DFT results

Crystal; Space group; Method; Result
BaPa2O6; P-3m1; r2SCAN meta-GGA; "⟨V_Bader⟩(Ba) 22.9 Å³; ⟨V_Bader⟩(Pa) 15.3 Å³; ⟨V_Bader⟩(O) 13.3 Å³"
TlCdBr2Cl; P4/mmm; r2SCAN+rVV10; "⟨V_Bader⟩(Tl) 35.1 Å³; ⟨V_Bader⟩(Cd) 15.6 Å³; ⟨V_Bader⟩(Br) 35.1 Å³; ⟨V_Bader⟩(Cl) 30.1 Å³"
Ti5Sn4; P6_3/mcm; r2SCAN meta-GGA; "⟨V_Bader⟩(Ti) 12.7 Å³; ⟨V_Bader⟩(Sn) 26.9 Å³"
RbTlIn2I6; R3; r2SCAN+rVV10; "⟨V_Bader⟩(Rb) 32.8 Å³; ⟨V_Bader⟩(Tl) 37.4 Å³; ⟨V_Bader⟩(In) 23.4 Å³; ⟨V_Bader⟩(I) 51.8 Å³"
C6H9N3O2; P2_12_12_1; r2SCAN+rVV10; "⟨V_Bader⟩(C) 7.9 Å³; ⟨V_Bader⟩(H) 4.5 Å³; ⟨V_Bader⟩(O) 17.2 Å³; ⟨V_Bader⟩(N) 14.4 Å³"
Rb3Sc2UTe6; C2/m; r2SCAN+rVV10; "⟨V_Bader⟩(Rb) 29.5 Å³; ⟨V_Bader⟩(Sc) 12.3 Å³; ⟨V_Bader⟩(U) 24.3 Å³; ⟨V_Bader⟩(Te) 48.0 Å³"
RuBi4Cl2; I4/m; r2SCAN+rVV10; "⟨V_Bader⟩(Ru) 18.5 Å³; ⟨V_Bader⟩(Bi) 30.7 Å³; ⟨V_Bader⟩(Cl) 33.1 Å³"
La3Co; Pnma; r2SCAN meta-GGA; "⟨V_Bader⟩(La) 31.4 Å³; ⟨V_Bader⟩(Co) 25.5 Å³"